niobium nickel boride NbNiB2 (space group Pnma), (001)-oriented surface, 4.1-Å-thick slab; HSE06; calculated energy band gap: 0.0 eV
tantalum niobium phosphide Ta2NbP3, (10-10)-oriented film, ~10 Å slab cut parallel to {11-20} of the hexagonal parent structure, with Ti occupying the outermost Ta sites; PBEsol; ⟨d_NN⟩: 2.467 Å; out-of-plane distance between the outermost atoms: 8.278 Å; nearest-neighbour separation between a substitutional atom and the host film: 2.411 Å